First-principles data

Sn₂Ge₃ (C2, no. 5), Sn-site Mn (next to 2 Ge and 2 Sn), 1 in every 12 substituted
functional: r2SCAN
substitution energy: 1.2 eV

Fe₃Pt₄Ni (Pmma, no. 51), Fe-site Cu (site 2 of 3), 1 in every 12 substituted
functional: r2SCAN
remark: doubtful: the cells may differ in a second way, such as a distortion that only some of them made, so their differences needn't come from the stated change
substitution energy: 0.2 eV

CdHg₂SSe₂ (Cm, no. 8), S-site Cl, 1 in every 6 substituted
functional: HSE06
substitution energy: 0.0 eV

NbSe₂IBr (P1̄, no. 2), I-site Cl, 1 in every 6 substituted
functional: PBEsol
remark: doubtful: it includes the strain energy of another functional's geometry
substitution energy: -0.6 eV

Pt₃B₂ (R3̄c, no. 167), B-site N, 1 in every 16 substituted
functional: MS0
remark: doubtful: it includes the strain energy of another functional's geometry
substitution energy: 4.4 eV

Zr₆AuGa (Pm3̄, no. 200), Ga-site Zn, 1 in every 4 substituted
functional: r²SCAN+SOC
substitution energy: 0.9 eV

Hf₃V₂Se₉Te (P3m1, no. 156), vanadium-site Nb (next to 6 Se), 1 in every 6 substituted
functional: r²SCAN+D3(BJ)
substitution energy: -0.7 eV

FeGa3 (P42/mnm), Hg substituting for Ga (3-fold site), 1 in 24
functional: r²SCAN+rVV10
remark: doubtful
substitution energy: 1.2 eV

Y₆CoCu₅ (C2/m, no. 12), Cu-site Au (site 2 of 3), 1 in every 10 substituted
functional: r2SCAN
substitution energy: -1.3 eV

Ta₆Ga₅ (P6₃/mmc, no. 194), Ga-site Cd (next to 8 Ta), 1 in every 20 substituted
functional: PET-OMAD-S (machine-learned potential)
substitution energy: 1.6 eV

Sc₂GaAl₃N₆ (P3m1, no. 156), N-site As (site 5 of 6), 1 in every 24 substituted
functional: PBEsol
remark: doubtful
substitution energy: 6.0 eV

MgSc₂Au₄Al (R3̄m, no. 166), Mg-site In, 1 in every 4 substituted
functional: r²SCAN+D3(BJ)-ATM
remark: doubtful: it includes the strain energy of another functional's geometry
substitution energy: 0.3 eV

Ti₃Cu₄Al (Pmm2, no. 25), Cu-site Pd (site 3 of 3), 1 in every 16 substituted
functional: PBEsol
substitution energy: -0.9 eV

Al2BP2As (P3m1), Sb substituting for P (next to 1 B), 1 in 18
functional: MS-PBEl
remark: doubtful: it includes the strain energy of another functional's geometry
substitution energy: 2.4 eV

YRh3B2 (P6/mmm), Cl substituting for B, 1 in 12
functional: r²SCAN+SOC
substitution energy: 1.7 eV

HfZr₃NbN₅ (I4mm, no. 107), N-site F (next to 4 Hf, 1 Nb and 1 Zr), 1 in every 25 substituted
functional: SevenNet-l3i5 (machine-learned potential)
substitution energy: -0.2 eV

MgCdSTe (I2₁2₁2₁, no. 24), S-site P, 1 in every 8 substituted
functional: PBEsol
substitution energy: 2.5 eV

CrCu₇ (Fm3̄m, no. 225), Cr-site Fe, 1 in every 4 substituted
functional: LDA
remark: doubtful: it includes the strain energy of another functional's geometry
substitution energy: -0.4 eV

GaBiO₄ (Cmmm, no. 65), O-site S (next to 1 Bi and 2 Ga), 1 in every 16 substituted
functional: PBEsol
remark: doubtful: two programs disagree under PBEsol
substitution energy: 2.9 eV

BaMnGa₂Ge (P2/m, no. 10), Ga-site Cd, 1 in every 12 substituted
functional: LDA
remark: doubtful: it includes the strain energy of another functional's geometry
substitution energy: 0.6 eV

Nb₂AlC MAX phase, Al-site Cr, 1 in every 8 substituted
functional: HSE06
remark: doubtful: it includes the strain energy of another functional's geometry
substitution energy: 1.8 eV

TaMo₂CrN₂ (P4mm, no. 99), N-site O (next to 4 Cr, 1 Mo and 1 Ta), 1 in every 8 substituted
functional: PBEsol
substitution energy: -1.4 eV

strontium orthostannate (Sr₂SnO₄) (Cmce, no. 64), Sn-site Ta, 1 in every 4 substituted
functional: PBEsol
substitution energy: -2.8 eV

TiTaGe (P31m, no. 157), Ti-site Zr, 1 in every 9 substituted
functional: r²SCAN+SOC
substitution energy: 0.7 eV

Zr₃Se₂Te₄ (P3̄m1, no. 164), Se-site Bi, 1 in every 8 substituted
functional: MACE-MPA-0 (machine-learned potential)
remark: doubtful: it includes the strain energy of another functional's geometry
substitution energy: 2.2 eV

Pb₆S₂Se₃Te (Pm, no. 6), Pb-site Ag (site 5 of 6), 1 in every 12 substituted
functional: HSE06
remark: doubtful: it includes the strain energy of another functional's geometry
substitution energy: 1.7 eV

La₂Pd₂Cu (C2/m, no. 12), Cu-site Ag, 1 in every 6 substituted
functional: HSE06
remark: doubtful: it includes the strain energy of another functional's geometry
substitution energy: -0.2 eV

La₂FeZnC (P4/mmm, no. 123), Zn-site In, 1 in every 6 substituted
functional: HSE06
remark: doubtful: it includes the strain energy of another functional's geometry
substitution energy: -5.9 eV

cubic zinc nitride, Zn-site Al, 1 in every 24 substituted
functional: BEEF-vdW
remark: doubtful: it includes the strain energy of another functional's geometry
substitution energy: -2.0 eV

YSc₂InN₄ (Pmmm, no. 47), In-site Ga, 1 in every 4 substituted
functional: LAK
remark: doubtful: it includes the strain energy of another functional's geometry
substitution energy: -0.1 eV

Sc6BSe5 (C2/m), P substituting for Se (site 3 of 3), 1 in 15
functional: PET-OMat-S (machine-learned potential)
substitution energy: 0.4 eV

Mg2PN3 (Cmc21), In substituting for P, 1 in 8
functional: PET-OMat-S (machine-learned potential)
substitution energy: 7.1 eV